| Formula | Symmetry | expt. | Method | ΔE<sub>f</sub> [eV atom⁻¹] |
|---|---|---|---|---|
| Ho(IO<sub>3</sub>)<sub>3</sub> | P2<sub>1</sub>/c | Ho(IO3)3 (phase not stated): formation enthalpy -330 kcal/mol (298 K) | DFT (r2SCAN) | -1.07 |
| VCrNi6 | Amm2 | - | DFT (r2SCAN) | -0.04 |
| Sr2MgZn3 | Fmmm | - | DFT (r2SCAN) | -0.15 |
| MnGaICl<sub>4</sub> | C2/m | - | r2SCAN+U+rVV10 | -1.24 |
| Hf6NiTe2 | P-62m | - | DFT (r2SCAN) | -0.50 |
| Mg8Ag2In | Imm2 | - | DFT (r2SCAN) | -0.10 |
| ZrNbTc2 | P4/mmm | - | DFT (r2SCAN) | -0.43 |
| LaMgAgSi<sub>2</sub> | I-4m2 | - | DFT (r2SCAN) | -0.51 |
| Tl<sub>3</sub>Ga<sub>9</sub>O<sub>2</sub>S<sub>13</sub> | P-6 | - | DFT (r2SCAN) | -0.96 |
| LaCo<sub>2</sub>Ga | Pmma | - | DFT (r2SCAN) | -0.29 |
| Cs3AuF2 | Pmc21 | - | r2SCAN+rVV10 | -2.00 |
| Mn2Si | P-62m | - | DFT (r2SCAN) | -0.32 |
| C7H7BO3 | C2/c | - | r2SCAN+rVV10 | -0.49 |
| CoRh<sub>2</sub>Ga<sub>4</sub> | R-3m | - | DFT (r2SCAN) | -0.47 |
| VMnB<sub>2</sub> | Amm2 | - | DFT (r2SCAN) | -0.64 |
| Nb<sub>2</sub>VAuN | P4/mmm | - | DFT (r2SCAN) | -0.65 |
| Li<sub>4</sub>Th<sub>3</sub>Sn<sub>4</sub> | Immm | - | DFT (r2SCAN) | -0.59 |
| TiW | Pmmn | - | DFT (r2SCAN) | 0.00 |
| Te3Se | P4/mmm | - | r2SCAN+rVV10 | 0.11 |
| CaBeB14 | Imma | - | DFT (r2SCAN) | -0.25 |
| Y<sub>10</sub>RuCd<sub>3</sub> | P6<sub>3</sub>/mmc | - | DFT (r2SCAN) | -0.29 |
| Ce<sub>3</sub>PuO<sub>8</sub> | Cmmm | - | r2SCAN+U | -3.73 |
| Tl3VSb3Se8 | R-3m | - | r2SCAN+rVV10 | -0.46 |
| ordered Mg<sub>0.25</sub>Cd<sub>0.75</sub>Br<sub>2</sub> | R-3m | - | r2SCAN+rVV10 | -1.21 |
| Nd<sub>2</sub>GdAuO<sub>6</sub> | P-1 | - | DFT (r2SCAN) | -2.87 |
| YCu3Te3 | Pnnm | - | DFT (r2SCAN) | -0.64 |
| Ag<sub>6</sub>GaSn | P4/mmm | - | DFT (r2SCAN) | 0.04 |
| Ca<sub>2</sub>YbTaO<sub>6</sub> | Pc | - | DFT (r2SCAN) | -3.34 |
| KBa2PuO6 | P21/c | - | r2SCAN+U | -2.75 |
| SrZrNbIr<sub>2</sub> | I-4m2 | - | DFT (r2SCAN) | -0.62 |
| SrPt<sub>5</sub>Sb<sub>2</sub> | Immm | - | DFT (r2SCAN) | -0.52 |
| CaCo2AsP | I4mm | - | DFT (r2SCAN) | -0.73 |